Simulation summary

Within RPBE, cobalt incorporated on the silicon sublattice at the [1-10]-axis (112) symmetric tilt grain boundary of C11b-phase MoSi2 (solute coverage 1.22 atoms/nm²) (remark: not checked against measurements) is found to have a segregation energy from the same sort of site in bulk MoSi2 (negative if bound) (most stable site) of -1.25 eV.
Within PBE0-D3(BJ), gaseous Ga(tfac) (tfac: trifluoroacetylacetonato) is found to have a shortest Ga-O distance (centre to ligand) of 2.057 Å, a longest Ga-O distance (centre to ligand) of 2.063 Å, an intrinsic atomic orbital charge on the central Ga of 0.45 e and a Bader charge on the central Ga of 0.76 e.
Within PBEsol ΔSCF on HSE06 geometries, a Si atom (bonded to 3 O at 1.71 to 1.87 Å; 1.6 Å from the defect's centre; 2.1 Å into the amorphous SiO2 from the interface) at an O vacancy (charge -2; 3.1 Å into the amorphous SiO2 from the interface) in a stack of a-HfO2 on a-SiO2 (remark: atoms' shifts narrowly missed their lab check; one small model of the interface; the frozen core made Si's shifts 12% too large in test molecules) is found to have a core-level Si 2p binding-energy shift (relative to the same atom without the defect) of -3.05 eV, an initial-state part of the Si 2p shift (relative to the same atom without the defect) of -2.47 eV and a final-state (screening) part of the Si 2p shift (relative to the same atom without the defect) of -0.58 eV.
gaseous SiCl2I (name: dichloroiodosilyl radical) was studied in B2GP-PLYP-D3(BJ)//ωB97X-D3(BJ) (remark: not checked against measurements), where its vertical ionization energy equals 8.61 eV, its vertical electron affinity equals 2.00 eV, its adiabatic electron affinity equals 2.98 eV and its anion vertical detachment energy equals 3.64 eV.
Within r²SCAN+rVV10, N2O on the silanol-free α-quartz SiO2(0001) surface terminated by Si–O–Si bridges (molecularly adsorbed at 0.70 per nm²) is found to have a deformation energy of the surface of 0.00 eV, a deformation energy of the adsorbate of 0.00 eV, an interaction energy of the deformed adsorbate and surface of -0.22 eV, a nonlocal dispersion term of the adsorption energy of -0.12 eV, a zero-point energy change on adsorption of 0.02 eV and a highest harmonic wavenumber of the adsorbate of 2345 cm-1.
the ligand dissociation step Al(N(CH3)2)F2_ads → AlF2_ads + N(CH3)2_ads on the Al-terminated Al3Ta(110) slab was studied in rev-vdW-DF2 (remark: this method missed its lab check), where its activation barrier from the adsorbed reactant equals 1.09 eV and its energy of the transition state relative to the gas-phase reactant equals -1.65 eV.
COS on the bare molybdenum (110) surface (molecularly adsorbed at 0.89 per nm²) was studied in r²SCAN+rVV10 (remark: partly dissociated, with a bond stretched by over 18%; at best metastable, as a reacted form is lower in r2SCAN+rVV10), where its deformation energy of the surface equals 0.30 eV, its deformation energy of the adsorbate equals 4.70 eV, its interaction energy of the deformed adsorbate and surface equals -8.07 eV, its nonlocal dispersion term of the adsorption energy equals -0.36 eV, its zero-point energy change on adsorption equals -0.02 eV and its highest harmonic wavenumber of the adsorbate equals 1059 cm-1.
Within HSE06 on r²SCAN geometries, a Ga atom (bonded to 4 O; to 5 O without the defect; 2.35 Å from the defect) at an O vacancy holding two H (charge +2; as one H on metal and a hydroxyl; the missing O was bonded to 4 Ga; nearest metals Ga at 1.8 Å, Ga at 2.1 Å, Ga at 2.2 Å, Ga at 2.4 Å and Ga at 3.3 Å) in amorphous-phase Ga2O3 (remark: such values missed their lab check; a learned potential made the glass) is found to have a quadrupole coupling C_Q of ⁷¹Ga of -24.1 MHz.
Within r²SCAN, polar orthorhombic Hf0.5Zr0.5O2 (space group 29) with a cation-site Sn fraction of 6.25% (ε_biax = 0%, (111) film, one Hf15Zr15Sn2O64 SQS, monodomain, axes: 1 long, 3 along P (P = 0 in fluorite)) (remark: not checked against measurements) is found to have an elastic constant C44 of 90 GPa, an elastic constant C55 of 79 GPa and an elastic constant C66 of 124 GPa.
Interstitial Cu in NiSi2 (space group Fm-3m) was studied in PBEsol (remark: not checked against measurements; the real crystal may never be dilute in its defects), where its formation energy relative to that of Cu's most stable site (extreme Ni-rich limit, where a native defect costs no energy) equals 2.61 eV, its formation energy relative to that of Cu's most stable site (extreme Si-rich limit, where a native defect costs no energy) equals 2.54 eV and its formation energy relative to that of Cu's most stable site (chemical potentials midway between their two extremes) equals 2.25 eV.
Within PBEsol + Landauer transport, the MnP-type NiSi(010) / 4 atomic planes of rock-salt TiN(001) / MnP-type NiSi(010) junction (bottom-up layer order, 5:16:5 surface meshes in the common cell, largest strain 3%, in-plane misorientation of close-packed rows 3° between layers 1 and 2 and 3° between layers 2 and 3) (remark: the same calculation in r2SCAN missed its lab check on sharp joins of pure metals; an idealized interface; a lower structure may exist) is found to have a specific resistance of 3.62 fΩ m², a mean electron reflection probability of 67.6 % and a Landauer conductance per area of 0.1867 ×10¹⁵ S/m².
A Si atom (in C4H13N2Si; bonded to H and 2 N, and to N of the surface) of reacted SiH(NMe2)3 (split into C4H13N2Si (on Al and N) and C2H6N (on Al)) on bare (10-10) face of AlN (coverage 1.08 × 10¹⁴ cm⁻²) was studied in r²SCAN ΔSCF on r²SCAN+rVV10 geometries (remark: its lab check passed, but had no case like this; other products may be lower), where its core-level Si 2p3/2 binding energy (from the vacuum level of the adsorbate-free surface, calibrated to one measured line) equals 106.38 eV.
Ir2BaP2 (space group I4/mmm) (relaxed using the r2SCAN functional) was studied in r²SCAN, where its product ρλ of resistivity and mean free path (constant mean free path, along a) equals 14.6 ×10⁻¹⁶ Ω m², its product ρλ of resistivity and mean free path (constant mean free path, along c) equals 16.0 ×10⁻¹⁶ Ω m² and its product ρλ of resistivity and mean free path (constant mean free path, from the conductivity's mean over directions) equals 15.0 ×10⁻¹⁶ Ω m².
Within PBEsol ΔSCF on r²SCAN+rVV10 geometries, a surface Ge atom (bonded to 3 Ge, and to Cl of the adsorbate; 0.6 Å below the adsorbate-free surface's top heavy atom) beside intact adsorbed HfCl4 on p(2×2) asymmetric-dimer reconstruction of clean Ge(100) (coverage 0.78 × 10¹⁴ cm⁻²) (remark: its lab check passed, but had no case like this; a 3p hole stands in for the 3d one) is found to have a core-level Ge 3d5/2 binding energy (from the vacuum level of the adsorbate-free surface, calibrated to one measured line) of 34.21 eV and a core-level Ge 3d5/2 binding-energy shift (relative to the substrate's own line) of 0.39 eV.
Within r²SCAN, yttrium-doped Hf0.5Zr0.5O2 in the polar Pca2_1 phase, Y on 6.25% of cation sites with compensating V_O on 1.56% of O sites (biaxially strained (-1%) (111) film, single Hf15Zr15Y2O63 SQS, coherent polarization reversal, O-crossing path through Pbcm (cation planes traversed)) (remark: not checked against measurements) is found to have a switching barrier of 153.4 meV per formula unit, an energy of the reversed state relative to the start, with the dopants left in place of 6.8 meV per formula unit and a spontaneous polarization (half the charge switched along c) of 66.9 μC/cm².
gaseous Ti(CF3)(OMe)3 (name: trimethoxo(trifluoromethyl)titanium) was studied in ωB97M-V//ωB97X-D3(BJ), where its Ti 3d share of the extra electron's orbital in the relaxed anion equals 83 %, its O 2p share of the extra electron's orbital in the relaxed anion equals 6 %, its share of the extra electron's orbital in the relaxed anion that lies outside the free atoms' occupied shells equals 8 % and its root-mean-square radius of the extra electron's orbital in the relaxed anion equals 1.2 Å.